A Cl atom (bonded to B; one of 3 alike) of intact adsorbed BCl3 on Si(100)(2×1) with 0.5 ML NH<sub>2</sub> and 0.5 ML H paired on each dimer, with NH<sub>2</sub> confined to one side of the row (coverage 0.85 per nm²) was studied in PBEsol ΔSCF on r²SCAN+rVV10 geometries (remark: its lab check passed, but had no case like this), where its Cl 2p3/2 XPS binding energy referred to the vacuum level of the surface before adsorption and calibrated to a single measured peak equals 203.44 eV. dissociation of adsorbed CH<sub>2</sub>NH<sub>2</sub> into adsorbed CHNH<sub>2</sub> and an adsorbed H atom on Al-terminated γ-TiAl(110) was studied in rev-vdW-DF2 (remark: this method missed its lab check), where its transition-state energy relative to the adsorbed reactant equals 0.93 eV. the surface step cyclo[CH(SiCl)CHCHCHCH]* → (Cp)* + SiCl* on the Si-terminated C54-TiSi<sub>2</sub>(111) surface was studied in r²SCAN+rVV10//rev-vdW-DF2 (remark: not checked against measurements; the surface itself rearranges), where its ΔE<sub>r</sub> (each adsorbed species calculated separately) equals -0.03 eV. Within r²SCAN-D4//ωB97X-D3(BJ), the VCl<sub>3</sub> + I channel of gas-phase VCl<sub>3</sub>I dissociation (remark: not checked against measurements) is found to have a dissociation energy at 0 K of 2.12 eV. Within transition-state theory on PBEsol, a single tungsten adatom on Ru(0001) whose surface layer is a quarter Si (remark: not checked against measurements; the added element's arrangement is assumed) is found to have a hopping rate per path in the easiest direction at 25 °C of 9.8 s⁻¹, a hopping rate per path in the easiest direction at 100 °C of 1900 s⁻¹, a hopping rate per path in the easiest direction at 250 °C of 780000 s⁻¹ and a hopping rate per path in the easiest direction at 400 °C of 2.2e+07 s⁻¹. the gas-phase reaction GeH4 + HF → GeH3F + H2 was studied in r²SCAN-D4//PBE0-D3(BJ), where its 298 K reaction enthalpy equals -42.5 kJ mol⁻¹. Within LAK on r²SCAN geometries, an O atom (bonded to 4 In at 2.12 to 2.28 Å) in amorphous In-Zn oxide (In:Zn = 1:1) (defect-free, quenched sample 4) (remark: such values missed their lab check; a learned potential made the glass) is found to have a ¹⁷O QCC (C_Q) of 1.31 MHz. Within HSE06 on r²SCAN+rVV10 geometries, In-substituted wurtzite AlN (8.33% cation-site substitution) (stress-free, one quasi-random Al44In4N48 cell) (remark: this method missed its lab check) is found to have a computed bandgap energy (counting any defect levels) of 4.8 eV.